When the reaction Ru(tmm)(CO)3 → Ru(CO)3* + tmm* (Ru(tmm)(CO)3 = tricarbonyl(trimethylenemethane)ruthenium) at a full inhibitor layer of 1,2,4-triazole (bound by triazole → C2H2N3* + ½ H2; 5.4 per nm²) on bare Cu(111) slab (1.48 nm² periodic slab, gas held at 10 Pa) is calculated with transition-state theory on r2SCAN+rVV10 (remark: not checked against measurements; a lower path may exist; from a constrained structure, not a true saddle; the inhibitors move aside, over an unknown barrier; with estimated vibrations), the base-10 logarithm of the Arrhenius A factor for reaction from the adsorbed precursor state in s⁻¹ at 250 °C is 13.3 and the log10 k_fwd (k_fwd in s⁻¹, adsorbed reactant) at 250 °C is -8.6.
We ran transition-state theory on r2SCAN+rVV10 on the reaction [C4H9S]* + MoO2(acac)2 → acac* + [C4H9S]MoO2(acac) (MoO2(acac)2 = bis(acetylacetonato)dioxomolybdenum) at a full inhibitor layer of butanethiol (bound by BuSH → C4H9S* + ½ H2; 6.1 per nm²) on bare W(110) (1.48 nm² cell, gas at 10 Pa) (remark: not checked against measurements; from a constrained structure, not a true saddle; its electronic state is in doubt; with estimated vibrations) and found that its base-10 logarithm of the Arrhenius A factor for reaction from the adsorbed precursor state in s⁻¹ at 250 °C is 8.8 and its log10 k_fwd (k_fwd in s⁻¹, adsorbed reactant) at 250 °C is -61.1.